Formula; Space group; System; Theory; Remark; Mean electron effective mass [electron masses]; experiment
Sr2ZrTiO6; P4mm; under an applied pressure of 4 GPa; PW91+U; -; 0.64; -
half-Heusler TaFeSb; F-43m; -; r2SCAN; -; 0.35; -
InGaAl4As6; C222; +1.2% biaxial strain in the (001) plane; LDA; -; 0.07; -
caesium iodide; Pm-3m; constrained to the TlI lattice; r2SCAN; -; 0.42; unstrained CsI (CsCl type, Pm-3m): electron mass = 0.42 m_e (band mass, not polaron mass)
Rb2AgSbCl6; Fm-3m; +1.2% biaxial strain in the (111) plane; r²SCAN+D3(BJ); -; 0.37; -
Pb2TiSnO6; P4/mmm; -; PBE; doubtful; 0.71; -
ZnBi2GeO6; R3; -; r2SCAN; -; 0.68; -
NaLiTaNbO6; C2; [001] axis strained by -1.5%, remaining dimensions unchanged; PBE; doubtful; 3.04; -
Li2Be2CS; P4mm; -; r²SCAN+D4; -; 0.77; -
Ge4S3Se5; C2; (001) biaxial strain, ε = -1%; r2SCAN; -; 1.44; -
Lu2GaAlO6; Cm; -; PBEsol; -; 0.36; -
Pb2InPO6; P4/mmm; -; LDA; -; 0.30; -